Task: estimate the r²SCAN result for Zr6Zn2P (P-62m, No. 189).
Answer: volume per atom 20 Å3/atom

Q: What does GGA-PBEsol give for BaHOBr (P63mc, No. 186) (cell parameters taken from SrHOBr)?
A: The minimum optical phonon frequency ω_min at the Γ point (imaginary modes negative) is 33.75 1/cm.

Task: estimate the r²SCAN result for BaCd5 (P6/mmm, No. 191).
Answer: volume per atom 26 Å3/atom

Task: estimate the PET-OMat-S (machine-learned potential) result for LaFeSi3 (I4mm, No. 107).
Answer: C44 59.47 GPa, ν_H 0.258, v_L (polycrystal) 5.985 km/s, transverse acoustic velocity v_T in polycrystalline form 3.419 km/s and θ_D from elastic constants 439.0 K

Task: estimate the GGA-PBEsol result for BaAuGaGe2 (I-4m2).
Answer: minimum optical phonon frequency ω_min at the Γ point (imaginary modes negative) -32.59 1/cm

Q: What does r²SCAN give for La2ScIn3Te6 (Cm, No. 8)?
A: The E_form is -1.1 eV/atom.

Q: What does BEEF-vdW give for SrLi2O2 (I41/amd, No. 141)?
A: The Hill-averaged shear modulus G_H is 37.49 GPa, the Young's modulus (Voigt–Reuss–Hill average) is 93.98 GPa, the C11 is 103.1 GPa, the C12 is 20.25 GPa and the C13 is 49.57 GPa.

Task: estimate the GGA-PBEsol result for Al2Se5 (I4/m, No. 87).
Answer: ε(0) 20